First-principles data

amorphous Ga-Zn oxide (Ga:Zn = 1:1), Zn atom (with a share of the trapped electrons; neighbours O at 1.95, 2.06 and 2.08 Å; nearest metal Zn at 2.41 Å; 2.5 Å from the defect) at interstitial H (charge -1; as a hydroxyl; nearest metals Ga at 2.5 Å, Ga at 2.5 Å, Zn at 2.5 Å, Zn at 2.6 Å and Zn at 2.8 Å)
functional: r2SCAN
remark: a learned potential made the glass; metals trap two of the electrons, and in HSE06 such forms are almost never as stable as charge +1
increase in s-electron count within the atomic sphere relative to the same atom without the defect: 0.11

InGaZnO<sub>4</sub> in the amorphous phase, In atom (with a share of the trapped electrons; neighbours O at 2.20, 2.25, 2.41 and 2.44 Å; nearest metal Zn at 2.67 Å; 2.06 Å from the defect) at an O vacancy holding one H (charge -1; as H on metal; the missing O was bonded to 2 In, 1 Ga and 1 Zn; nearest metals In at 2.1 Å, Ga at 2.1 Å, Zn at 2.2 Å, In at 2.3 Å and Zn at 3.3 Å)
functional: r2SCAN
remark: a learned potential made the glass; it may ionize in a larger cell; metals trap two of the electrons, and in HSE06 such forms are almost never as stable as charge +1
increase in s-electron count within the atomic sphere relative to the same atom without the defect: 0.30

amorphous indium gallium zinc oxide with an atomic ratio of In:Ga:Zn = 1:3:2, Ga atom (with a share of the trapped electrons; neighbours O at 1.87, 1.88 and 1.90 Å; nearest metal Ga at 2.57 Å; 1.66 Å from the defect) at an O vacancy (charge 0; the missing O was bonded to 3 Ga; nearest metals Ga at 1.4 Å, Ga at 1.7 Å, Ga at 1.9 Å, Zn at 3.5 Å and Zn at 3.5 Å)
functional: r2SCAN
remark: a learned potential made the glass
increase in s-electron count within the atomic sphere relative to the same atom without the defect: 0.08

amorphous indium gallium zinc oxide with an atomic ratio of In:Ga:Zn = 2:1:1, Zn atom (with a share of the trapped electrons; neighbours O at 1.93, 2.01 and 2.22 Å; nearest metal Ga at 2.37 Å; 4.56 Å from the defect) at an O vacancy holding one H (charge -1; as H on metal; the missing O was bonded to 3 In and 1 Ga; nearest metals In at 1.8 Å, In at 2.4 Å, Ga at 2.6 Å, In at 3.5 Å and In at 3.6 Å)
functional: r2SCAN
remark: a learned potential made the glass; it may ionize in a larger cell; metals trap two of the electrons, and in HSE06 such forms are almost never as stable as charge +1; includes a lasting rearrangement of the glass
increase in s-electron count within the atomic sphere relative to the same atom without the defect: 0.10

amorphous indium gallium zinc oxide with an atomic ratio of In:Ga:Zn = 2:2:1, In atom (with a share of the trapped electrons; neighbours O at 2.18, 2.23, 2.27, 2.29 and 2.42 Å; nearest metal Ga at 2.64 Å; 2.75 Å from the defect) at interstitial H (charge -1; as a hydroxyl; nearest metals Zn at 2.3 Å, Ga at 2.4 Å, Ga at 2.4 Å, In at 2.8 Å and In at 2.9 Å)
functional: r2SCAN
remark: a learned potential made the glass; it may ionize in a larger cell; metals trap two of the electrons, and in HSE06 such forms are almost never as stable as charge +1
increase in s-electron count within the atomic sphere relative to the same atom without the defect: 0.08

amorphous indium gallium zinc oxide with an atomic ratio of In:Ga:Zn = 10:1:1, In atom (with a share of the trapped electrons; neighbours O at 2.13, 2.15, 2.18 and 2.59 Å; nearest metal In at 2.91 Å; 4.44 Å from the defect) at interstitial H (charge -1; as a hydroxyl; nearest metals Ga at 2.4 Å, In at 2.4 Å, Zn at 2.6 Å, In at 2.8 Å and In at 3.1 Å)
functional: r2SCAN
remark: a learned potential made the glass; metals trap two of the electrons, and in HSE06 such forms are almost never as stable as charge +1; includes a lasting rearrangement of the glass
increase in s-electron count within the atomic sphere relative to the same atom without the defect: 0.13

amorphous indium gallium zinc oxide with an atomic ratio of In:Ga:Zn = 1:2:1, Ga atom (with a share of the trapped electrons; neighbours O at 1.88, 2.01 and 2.04 Å; nearest metal Ga at 2.52 Å; 1.55 Å from the defect) at an O vacancy (charge 0; the missing O was bonded to 3 Ga; nearest metals Ga at 1.5 Å, Ga at 1.7 Å, Ga at 2.6 Å, Ga at 3.4 Å and Zn at 3.4 Å)
functional: r2SCAN
remark: a learned potential made the glass
increase in s-electron count within the atomic sphere relative to the same atom without the defect: 0.10

amorphous ternary oxide containing indium and gallium in a mole ratio of 3 to 1, In atom (with a share of the trapped electrons; neighbours O at 2.11, 2.15 and 2.17 Å; nearest metal In at 2.71 Å; 2.01 Å from the defect) at an O vacancy holding one H (charge -1; as H on metal; the missing O was bonded to 2 In and 1 Ga; nearest metals In at 2.0 Å, In at 2.0 Å, In at 3.4 Å, In at 3.4 Å and In at 3.5 Å)
functional: r2SCAN
remark: a learned potential made the glass; metals trap two of the electrons, and in HSE06 such forms are almost never as stable as charge +1
increase in s-electron count within the atomic sphere relative to the same atom without the defect: 0.22

amorphous ternary oxide containing indium and gallium in a mole ratio of 2 to 1, In atom (with a share of the trapped electrons; neighbours O at 2.10, 2.18 and 2.40 Å; H at 2.11 Å; nearest metal In at 2.82 Å; 1.4 Å from the defect) at an O vacancy holding one H (charge -1; as H on metal; the missing O was bonded to 2 In and 1 Ga; nearest metals In at 1.4 Å, In at 1.9 Å, Ga at 2.2 Å, In at 3.4 Å and In at 3.4 Å)
functional: r2SCAN
remark: a learned potential made the glass; metals trap two of the electrons, and in HSE06 such forms are almost never as stable as charge +1
increase in s-electron count within the atomic sphere relative to the same atom without the defect: 0.18

amorphous indium gallium zinc oxide with an atomic ratio of In:Ga:Zn = 4:2:3, In atom (with a share of the trapped electrons; neighbours O at 2.09, 2.19, 2.26 and 2.32 Å; nearest metal Ga at 2.65 Å; 1.73 Å from the defect) at an O vacancy (charge 0; the missing O was bonded to 1 In and 2 Ga; nearest metals Ga at 1.5 Å, In at 1.7 Å, Ga at 2.9 Å, In at 3.0 Å and Zn at 3.2 Å)
functional: r2SCAN
remark: a learned potential made the glass
increase in s-electron count within the atomic sphere relative to the same atom without the defect: 0.12

amorphous indium gallium zinc oxide with an atomic ratio of In:Ga:Zn = 5:1:3, In atom (with a share of the trapped electrons; neighbours O at 2.12, 2.14 and 2.30 Å; nearest metal Ga at 2.71 Å; 2.6 Å from the defect) at an O vacancy holding one H (charge -1; as H on metal; the missing O was bonded to 1 Ga and 2 Zn; nearest metals Zn at 2.0 Å, Zn at 2.0 Å, Ga at 2.1 Å, In at 2.6 Å and Ga at 3.3 Å)
functional: r2SCAN
remark: a learned potential made the glass; metals trap two of the electrons, and in HSE06 such forms are almost never as stable as charge +1
increase in s-electron count within the atomic sphere relative to the same atom without the defect: 0.15

amorphous indium gallium zinc oxide with an atomic ratio of In:Ga:Zn = 4:1:1, In atom (with a share of the trapped electrons; neighbours O at 2.13, 2.14, 2.18 and 2.49 Å; nearest metal In at 2.82 Å; 5.17 Å from the defect) at interstitial H (charge -1; as a hydroxyl; nearest metals In at 2.4 Å, Zn at 2.5 Å, In at 2.5 Å, In at 2.8 Å and In at 2.9 Å)
functional: r2SCAN
remark: a learned potential made the glass; metals trap two of the electrons, and in HSE06 such forms are almost never as stable as charge +1; includes a lasting rearrangement of the glass
increase in s-electron count within the atomic sphere relative to the same atom without the defect: 0.12

amorphous ternary oxide containing indium and zinc in a mole ratio of 1 to 5, Zn atom (with a share of the trapped electrons; neighbours O at 1.92, 1.94 and 1.98 Å; nearest metal Zn at 2.69 Å; 2.18 Å from the defect) at an O vacancy (charge 0; the missing O was bonded to 3 In and 2 Zn; nearest metals In at 1.5 Å, Zn at 2.2 Å, Zn at 2.3 Å, In at 2.6 Å and In at 2.6 Å)
functional: r2SCAN
remark: a learned potential made the glass
increase in s-electron count within the atomic sphere relative to the same atom without the defect: 0.06

amorphous indium gallium zinc oxide with an atomic ratio of In:Ga:Zn = 1:3:6, Ga atom (with a share of the trapped electrons; neighbours O at 1.83, 1.86 and 2.04 Å; nearest metal Ga at 2.41 Å; 1.7 Å from the defect) at an O vacancy holding one H (charge -1; as H on metal; the missing O was bonded to 1 In, 2 Ga and 1 Zn; nearest metals Ga at 1.7 Å, Ga at 1.7 Å, Zn at 1.9 Å, In at 2.6 Å and Ga at 3.2 Å)
functional: r2SCAN
remark: a learned potential made the glass; metals trap two of the electrons, and in HSE06 such forms are almost never as stable as charge +1
increase in s-electron count within the atomic sphere relative to the same atom without the defect: 0.09

amorphous indium gallium zinc oxide with an atomic ratio of In:Ga:Zn = 3:2:1, In atom (with a share of the trapped electrons; neighbours O at 2.21, 2.24, 2.27, 2.37, 2.39 and 2.41 Å; nearest metal In at 2.86 Å; 3.55 Å from the defect) at an O vacancy holding one H (charge -1; as H on metal; the missing O was bonded to 2 In and 1 Zn; nearest metals In at 2.0 Å, Zn at 2.3 Å, In at 2.5 Å, Ga at 2.8 Å and Ga at 3.4 Å)
functional: r2SCAN
remark: a learned potential made the glass; it may ionize in a larger cell; metals trap two of the electrons, and in HSE06 such forms are almost never as stable as charge +1
increase in s-electron count within the atomic sphere relative to the same atom without the defect: 0.05